Compound, Space group, System, Theory, Remark, Result
monoclinic Sc₆As₅Te, C2/m, gap: HSE06, "Meep, on r2SCAN", -, mask ΔBF between two pitches 5.9 nm; dense-line contrast of the mask 96.4 %
tetragonal HfSiAs, P4/nmm, gap: HSE06, "Meep, on r2SCAN", -, mask ΔBF between two pitches 8.8 nm; dense-line contrast of the mask 91.5 %
CaGdPd2As2, P63/mmc, gap: HSE06, an index that was given by hand, with an index that was given by hand, mask ΔBF between two pitches 7.0 nm; thickness for OD 3 at 193 nm 69 nm; dense-line contrast of the mask 96.3 %; index of refraction of the film at 193 nm 1.55; Im(ñ) of the film at 193 nm 1.58
cubic ordered Hf₀.₅Ti₀.₅W₂, F-43m, gap: HSE06, an index that was given by hand, with an index that was given by hand, mask ΔBF between two pitches 14.3 nm; thickness for OD 3 at 193 nm 42 nm; dense-line contrast of the mask 91.4 %; index of refraction of the film at 193 nm 0.90; Im(ñ) of the film at 193 nm 2.68
pyrochlore Ti₂Gd₂O₇, -, gap: HSE06, "Meep, on r2SCAN with the gap of HSE06", -, mask ΔBF between two pitches 13.4 nm; dense-line contrast of the mask 100 %
tetragonal In₂CuY, I4/mmm, gap: HSE06, "Meep, on PBEsol", -, mask ΔBF between two pitches 14.9 nm; dense-line contrast of the mask 92.8 %
orthorhombic AlRh₃Mg₂, Cmmm, gap: HSE06, "Meep, on r2SCAN", -, mask ΔBF between two pitches 7.6 nm; dense-line contrast of the mask 96.4 %
tetragonal NiBa₃O₅, I4/mcm, gap: HSE06, an index that was given by hand, with an index that was given by hand, mask ΔBF between two pitches 15.9 nm; thickness for OD 3 at 193 nm 236 nm; dense-line contrast of the mask 100 %; index of refraction of the film at 193 nm 1.63; Im(ñ) of the film at 193 nm 0.45
tetragonal MgBaSi, P4/nmm, gap: HSE06, "Meep, on r2SCAN", -, mask ΔBF between two pitches 16.9 nm; dense-line contrast of the mask 93.7 %
tetragonal Os₅Ta₂SiB₂, P4/mbm, gap: HSE06, "Meep, on r2SCAN", -, mask ΔBF between two pitches 5.8 nm; dense-line contrast of the mask 95.0 %
tetragonal Cu₃Sr₂O₄Cl₂, I4/mmm, gap: own, "Meep, on r2SCAN", -, mask ΔBF between two pitches 16.5 nm; dense-line contrast of the mask 99.9 %
ScIrSb, F-43m, gap: HSE06, "Meep, on r2SCAN", -, mask ΔBF between two pitches 5.3 nm; dense-line contrast of the mask 95.8 %